DFT results

r2SCAN meta-GGA run on MoP in P-6m2, unsupported 1.13-nm-thick nanosheet with (11-20) faces, made, 7 atomic layers, with 5.6 H atoms/nm² adsorbed in an ordered layer on the top face (remark: not checked against measurements; magnetic here, unlike the bulk, perhaps spuriously) finished: energy of adsorption per hydrogen atom from 1/2 H2, negative when bound, neglecting zero-point vibrations = -0.61 eV
RPBE//rev-vdW-DF2 run on reaction AlH(EtCp)* → AlH* + (EtCp)* on Al-terminated NiAl(100) (remark: this method puts whole depositions too far uphill; an adsorbate's ring lies on the surface, and has nearly left its metal) finished: ΔE of reaction with adsorbates at infinite separation = -1.11 eV
rev-vdW-DF2 run on the reaction Ru(acac)3* → Ru(acac)2* + acac* on Ru(10-15) precovered with 10.6 B per nm², 1.69 nm² cell, acac: acetylacetonate (remark: this method missed its lab check on clean surfaces' barriers; the surface itself rearranges; the search may have missed a lower arrangement of the layer; DFT didn't follow the whole path) finished: transition-state energy referenced to the vapour-phase reactant = -2.48 eV
rev-vdW-DF2 run on reaction MoH2(EtCp)2* → MoH2(cyclo[C(CHCH3)CHCHCHCH])(EtCp)* + H* on Mo(110) precovered with 9.1 O per nm², 1.75 nm² cell (remark: this method missed its lab check on clean surfaces' barriers; an adsorbate's ring lies on the surface, and has nearly left its metal) finished: activation energy (E_a) relative to the adsorbed reactant state = 0.38 eV
r2SCAN+rVV10 with HSE06 band edges run on AlSb in F-43m, interstitial Pt, in the growth that favours it most, with chemical potentials relative to the elements of -1.91 eV for Pt (remark: a lower state may be missing; the defect may not keep this charge in a larger cell; not checked against measurements) finished: defect formation energy at the valence band maximum (q = +3) = 3.27 eV, defect formation energy at the valence band maximum (q = +2) = 2.74 eV, defect formation energy at the valence band maximum (q = +1) = 2.56 eV
GGA-PBEsol run on Ni-doped Σ13 (510)[001] symmetric tilt grain boundary in fcc Cu, one solute atom per 0.98 nm² (remark: only its sign in r2SCAN was checked against measurements) finished: Rice-Wang change in cleavage work per impurity atom (negative when embrittling), impurity at its minimum-energy site on either cleaved surface = -0.01 eV
RPBE//r2SCAN+rVV10 run on NiCl2 bulk in R-3m, etch reaction NiCl2(s) + 2 CH3COOH(g) → Ni(CH3COO)2(g) + 2 HCl(g) (remark: only r2SCAN+rVV10 has a lab check's verdict; a structure isn't fully relaxed; another spin state is close in energy) finished: overall reaction energy per removed atom = 1.26 eV
PBEsol on r2SCAN geometries run on RhSi in Pnma, cobalt impurity atoms dissolved, rich limits set by the pure elements or spontaneous vacancies, ignoring other compounds (remark: not checked against measurements) finished: equilibrium E_a for interstitial diffusion from the ground-state site, Rh-rich = 2.74 eV, equilibrium E_a for interstitial diffusion from the ground-state site, Si-rich = 4.51 eV